- AlMg₂N₂I in I4̄m2, point defect Mg_Al (q = 0), relative to the pure elements, supercell of 30 atoms: r²SCAN ΔEf 1.0 eV
- SnZrS₃Se in P3m1, point defect Se_Sn (q = 0), relative to the pure elements, supercell of 24 atoms: optB88-vdW (remark: doubtful: it includes the strain energy of another functional's geometry) ΔEf 1.4 eV
- VNb₂TaO₁₀ in P4̄, point defect Ta_Nb (q = 0), relative to the pure elements, supercell of 28 atoms: GGA-PBEsol (remark: doubtful) ΔEf -0.6 eV
- rutile germanium oxide, point defect V_O (q = 0), 24-atom supercell, O-rich conditions: DFT-LDA (remark: doubtful: it includes the strain energy of another functional's geometry) ΔEf 5.2 eV
- Ti₅Te₄ in I4/m, point defect V_Te (q = 0), 27-atom supercell, Te-rich conditions: DFT-LDA (remark: doubtful: it includes the strain energy of another functional's geometry) ΔEf 4.2 eV
- SnSi₄Ge₅ in Cm, point defect Sn_Si (q = 0) (site 4 of 4), relative to the pure elements, supercell of 30 atoms: GGA-PBEsol ΔEf 0.1 eV
- beta-trisilicon tetranitride, point defect Siᵢ (q = 0), 28-atom supercell, N-rich conditions: RPBE (remark: doubtful: it includes the strain energy of another functional's geometry) ΔEf 8.8 eV
- In3GaAl2N6 in Cm, neutral O interstitial, 36-atom cell, from the pure elements: MACE-MPA-0 (machine-learned potential) ΔEf -0.1 eV
- Pd₂LiSb in Fm3̄m, point defect Li_Sb (q = 0), relative to the pure elements, supercell of 32 atoms: GGA-PBE ΔEf 0.5 eV
- ZnMg₄O₅ in C2/m, point defect V_O (q = 0) (next to 4 Mg and 2 Zn), relative to the pure elements, supercell of 30 atoms: GGA-PBEsol ΔEf 5.6 eV
- InBP2 in R3m, neutral H interstitial, 28-atom cell, from the pure elements: r²SCAN ΔEf -0.1 eV
- GaInCdSe₄ in I4̄, point defect Liᵢ (q = 0), relative to the pure elements, supercell of 35 atoms: GGA-PBE ΔEf -1.0 eV
- B20 cobalt monosilicide in P2₁3, point defect V_Si (q = 0), 32-atom supercell, Co-rich conditions: GGA-PBEsol ΔEf 1.6 eV
- Sn₂S₃Te in P3m1, point defect V_S (q = 0) (site 1 of 3), relative to the pure elements, supercell of 24 atoms: PBE+D3(BJ) ΔEf 1.9 eV
- Cu2InGaO4 in P-3m1, neutral In interstitial, 32-atom cell, from the pure elements: GGA-PBEsol ΔEf 3.1 eV
- MoReS4, neutral Re vacancy in a sheet, 36-atom cell, from the pure elements: r²SCAN (remark: doubtful: it includes the strain energy of another functional's geometry) ΔEf 1.3 eV
- In2Ga3AlN6 in P3m1, neutral N vacancy (site 3 of 6), 48-atom cell, from the pure elements: GGA-PBEsol ΔEf 2.6 eV
- Hf₂GeSiO₈ in I4̄, point defect Si_Hf (q = 0) (site 2 of 2), relative to the pure elements, supercell of 24 atoms: GGA-PBE ΔEf 6.8 eV
- ZrHfS₄ in P3̄m1, point defect V_S (q = 0) (site 4 of 4), relative to the pure elements, supercell of 36 atoms: PET-OMat-S+D3(BJ) (machine-learned potential) ΔEf 3.7 eV
- PtTiSi in Pnma, point defect Ti_Pt (q = 0), relative to the pure elements, supercell of 24 atoms: GGA-PBEsol (remark: doubtful: it includes the strain energy of another functional's geometry) ΔEf 1.2 eV
- CuAu-I AlInAs₂, point defect Asᵢ (q = 0), relative to the pure elements, supercell of 32 atoms: GGA-PBEsol (remark: doubtful: it includes the strain energy of another functional's geometry) ΔEf 2.6 eV
- Cu₂Ni in Immm, point defect V_Cu (q = 0), 27-atom supercell, Cu-rich conditions: GGA-PBEsol ΔEf 1.6 eV
- Ga₅PAs₄ in Cm, point defect V_Ga (q = 0) (site 2 of 5), relative to the pure elements, supercell of 30 atoms: r²SCAN (remark: doubtful) ΔEf 3.6 eV
- AlGa₃As₂Sb₂ in Pmm2, point defect V_Ga (q = 0) (site 2 of 3), relative to the pure elements, supercell of 32 atoms: PBE+D3(BJ) (remark: doubtful: it includes the strain energy of another functional's geometry) ΔEf 2.5 eV
- cobalt blue (CoAl₂O₄), point defect Co_Al (q = 0), relative to the pure elements, supercell of 28 atoms: r²SCAN (remark: doubtful: it includes the strain energy of another functional's geometry) ΔEf 5.7 eV
- Pt₇TiSi₈ in Pm, point defect V_Si (q = 0) (site 2 of 8), relative to the pure elements, supercell of 32 atoms: GGA-PBEsol ΔEf 1.5 eV
- Pb₅Se₃Te₂ in C2/m, point defect Pb_Te (q = 0), relative to the pure elements, supercell of 30 atoms: GGA-PBEsol ΔEf 2.2 eV
- In2Al4NAs5 in P3m1, neutral In-on-Al antisite (site 2 of 4), 36-atom cell, from the pure elements: PBE+rVV10L (remark: doubtful: it includes the strain energy of another functional's geometry) ΔEf 0.8 eV
- W₄S₅Te₃ in Pm, point defect V_S (q = 0) (site 1 of 5), relative to the pure elements, supercell of 24 atoms: SevenNet-0+D3(BJ) (machine-learned potential) ΔEf 3.7 eV
- Ge2Si in F222, neutral Si-on-Ge antisite (next to 2 Ge and 2 Si), under -1% of biaxial strain in the (110) plane ({100} on the underlying cubic axes), 30-atom cell, Si-rich: DFT-LDA (remark: doubtful: it includes the strain energy of another functional's geometry) ΔEf 0.0 eV
- Cd4Hg2SSe5 in P3m1, neutral Cd vacancy (site 4 of 4), 36-atom cell, from the pure elements: vdW-DF-cx (remark: doubtful: it includes the strain energy of another functional's geometry) ΔEf 3.4 eV
- Zn2SeTe in R3m, neutral Se interstitial, under +0.5% of biaxial strain in the (0001) plane ({111} on the underlying cubic axes), 28-atom cell, from the pure elements: PET-MAD-S 1.6 (machine-learned potential) ΔEf 1.8 eV